| Compound | Symmetry | Case | Functional | Remark | Theoretical bandgap [eV] | experiment |
|---|---|---|---|---|---|---|
| Cd₂ZnBe₂SSe₄ | Cm | P1 chemical order, 50% hetero-pairs | HSE | - | 2.6 | - |
| Mn2Ir3Ge | P63/mmc | - | PBEsol+DMFT | not the ground state | 0.0 | - |
| CuLaO₃ | Pm3̄m | - | HSE | - | 0.0 | - |
| Pd2Pt2Ni7 | C2/m | on the lattice of Co2Pt2Ni7 | GGA-PBEsol | - | 0.0 | - |
| PtCoMg₄Ba₂ | Pm | - | HSEsol | - | 0.0 | - |
| C14H18Au2Cl4N2 | C2/m | - | TPSS | - | 1.7 | - |
| MnIr | P4/mmm | (001) in-plane biaxial strain of +0.5% | HSE | - | 0.0 | - |
| HfAl₂MnO₆ | R3 | - | HISS | not the ground state | 6.0 | - |
| LuGaO₃ | R3m | same cell size and shape as GaInO₃ | GGA-PBEsol | - | 1.6 | - |
| SnHf₂S₄Se₂ | P3m1 | (0001) in-plane biaxial strain of +1.5% | r²SCANh | - | 1.5 | - |
| Al₃Ru₂ | I4/mmm | uniaxial [100] strain of -0.75% | GGA-PBEsol | - | 0.0 | - |
| GaSb3S2Se2Te2 | Cm | - | HSE06+D3(BJ) | - | 0.6 | - |
| HgCd₃S₄ | Pmm2 | - | r²SCAN | - | 1.0 | - |
| C₁₀HgMn₂O₁₀ | P1̄ | - | CAM-B3LYP | - | 6.8 | - |
| Pb₄Se₃Te | Cm | - | HSE | doubtful: the cells may differ in a second way, such as a distortion that only some of them made, so their differences needn't come from the stated change | 0.6 | - |
| ZnBaS₂O₈ | P3̄ | - | GGA-PBEsol | - | 5.2 | - |
| In₅PAs₄ | R3̄m | - | HSE | - | 0.0 | - |
| Sn₃Cd₂ZnV | C2/m | - | HSE12 | not the ground state | 0.0 | - |
| NiPdFeMn | Pmmm | - | MS2 | - | 0.0 | - |
| SnGe4SiN8 | I-4 | - | SCAN+rVV10 | - | 2.1 | - |
| NiFe₃Nb₂ | R3̄m | all spins aligned parallel | WC | - | 0.0 | - |
| InGeTe₃ | P3̄1m | - | rev-vdW-DF2 | - | 0.2 | - |
| Mg2TiO4 | Imma | - | HSE12 | - | 5.7 | - |
| RuPu | Pm3̄m | - | LDA | doubtful | 0.0 | - |
| FeRuSr₂O₆ | C2/m | uniaxial [100] strain of +1% | PBEsol+DMFT | - | 0.8 | - |
| hcp Cd | P63/mmc | at 4.5 GPa | rSCAN | - | 0.0 | Cd (P63/mmc) at ambient pressure: band gap = 0 eV (a metal, no gap) |
| Y3GaSe4S2 | P1 | +3.6% biaxial strain in the (001) plane, other dimensions held | AK13 | - | 2.6 | - |
| Al₂ZnW | I4̄m2 | - | SCAN | - | 0.0 | - |
| NICl₆ | P4̄2₁m | - | HSE06+D3 | - | 2.7 | - |
| Sr2HgGe | P4/mmm | P4/mmm order with 67% unlike pairs | HSE | - | 0.0 | - |
| Lu6O3N2 | C2/m | +1.5% biaxial strain in the (100) plane, other dimensions held | HSE12 | - | 0.0 | - |
| A15 Mo₃Si | - | -4.5% strain along the [001] axis, no transverse cell relaxation | GGA-PBEsol | - | 0.0 | unstrained Mo3Si (Pm-3n): band gap = 0 eV (a metal, no gap) |